Simulation summary

Q: What does LAK on r²SCAN geometries give for an In atom (with a share of the trapped electrons; neighbours O at 2.10, 2.14 and 2.22 Å; nearest metal In at 2.98 Å; 3.08 Å from the defect) at interstitial H (charge -1; as a hydroxyl; nearest metals In at 2.6 Å, In at 2.6 Å, In at 2.6 Å, Ga at 2.7 Å and Zn at 2.9 Å) in amorphous mixed oxide of indium, gallium and zinc in the atomic proportions 5:1:6 (remark: such values missed their lab check, which had only other elements; a learned potential made the glass; it may ionize in a larger cell; metals trap two of the electrons, and in HSE06 such forms are almost never as stable as charge +1; includes a lasting rearrangement of the glass; the sign means little, as η is near 1)?
A: The ¹¹⁵In C_Q is 234 MHz and the quadrupole asymmetry parameter η is 0.93.

Task: estimate the HSE06 (partly with r²SCAN force constants) + T-matrix and Boltzmann transport result for interstitial As in wurtzite AlN in P63mc (neutral, 1 unpaired electron, 1e20 defects/cm³, 300 K, relaxation-time approximation) (remark: the same calculation in r2SCAN missed its lab check; leaves out scattering by the defect's spin or reorientation).
Answer: cut-off frequency below which phonon modes account for 50% of the lattice heat conduction 4.2 THz and MFP at the 50% point of the phonon thermal conductivity accumulation function 110 nm

Q: What does HSE06-D3(BJ)//r²SCAN+rVV10 give for the etch step (*Ge)GeF3 + F2(g) → *GeF + GeF4(g) (F2 breaking the last Ge-Ge back bond; once the site has reacted with 2 HF) on Ge(111) with a single hydrogen atom chemisorbed on each first-layer germanium atom (periodic slab with a lateral area of 1.25 nm²) (remark: its k-points omit Γ, so the gap may be too wide; may include the relief of strain in an etched pit)?
A: The calculated electronic gap of the thin product slab (surface states included, no gas-phase products present) is 1.93 eV, the E_HOMO of the reacted slab (E_vac = 0, any gas product removed) is -5.06 eV and the slab LUMO energy vs. vacuum after reaction, with any gas-phase product removed is -3.13 eV.

Q: What does rev-vdW-DF2 give for the cyclo-C(CO)CHCHCHCH adsorption structure on Ir(100) (remark: this method missed its lab check on binding energies)?
A: The harmonic-oscillator adsorption free energy at 10 Pa, 200 °C is -2.64 eV, the harmonic-oscillator adsorption free energy at 10 Pa, 300 °C is -2.34 eV and the harmonic-oscillator adsorption free energy at 10 Pa, 400 °C is -2.05 eV.

Task: estimate the r2SCAN result for an O atom (bonded to 3 In and 1 Zn; 3.79 Å from the defect) at an O vacancy holding one H (charge +1; as H on metal; the missing O was bonded to 1 In and 3 Zn; nearest metals Zn at 1.9 Å, Zn at 2.3 Å, Zn at 2.5 Å, In at 2.8 Å and Zn at 3.8 Å) in amorphous mixed oxide of indium, gallium and zinc in the atomic proportions 2:1:2 (remark: such values missed their lab check; a learned potential made the glass).
Answer: ¹⁷O quadrupolar coupling constant C_Q -2.41 MHz and quadrupole asymmetry parameter η 0.40

Q: What does PBE0-D3(BJ)/SMD//B3LYP-D4 give for the aqueous cleavage of the Ti-O bond of Ti(OH)3-OTi(OH)3 (a cluster model of TiO2) by HO2⁻ (keeping its O-O bond) (3 further explicit waters, etchant at 1 mol/L, a path on which the metal first binds the new group) (remark: this method missed its lab check; includes the metal's uptake of water; the metal may hold too few waters; forms with a further bridge, which can be much lower, were left out)?
A: The ΔG‡ of TS4 (Ti–O bond scission) measured from the separated reactants at 25 °C is -22.2 kJ mol⁻¹ and the ΔG(separated reactants → product complex) at 25 °C is -36.5 kJ mol⁻¹.

Task: estimate the ωB97M-V//ωB97X-D3(BJ) result for the gas-phase protolysis Ta(CH3)3(OH)Cl + H2O → Ta(CH3)3(OH)2 + HCl.
Answer: Eckart tunneling coefficient of the highest-lying transition state at 100 °C 1.3, Eckart tunneling coefficient of the highest-lying transition state at 200 °C 1.2, Eckart tunneling coefficient of the highest-lying transition state at 300 °C 1.1 and Eckart tunneling coefficient of the highest-lying transition state at 400 °C 1.1

Q: What does TASK on r²SCAN geometries give for In-doped 3C-SiC (F-43m) with 6.25% of the C sites substituted (3.0×10²¹ cm⁻³) (neutral dopants in a periodic supercell, undoped r2SCAN lattice parameters, without SOC) (remark: not checked against measurements; the valence band edge is ill-defined)?
A: The calculated centre of gravity of the lowest majority-spin impurity band in the gap above the valence-band edge is 1.15 eV, the calculated bottom of the lowest-lying majority-spin impurity band within the bandgap, relative to the VBM is 0.92 eV, the calculated top of the lowest impurity band in the majority-spin channel in the band gap, measured from the valence band maximum is 1.67 eV, the lowest in-gap impurity-band filling (majority spin) is 100 %, the PDOS weight on In of the lowest majority-spin in-gap impurity state is 31 % and the fraction on the neighbours of In of the lowest majority-spin impurity band in the gap is 26 %.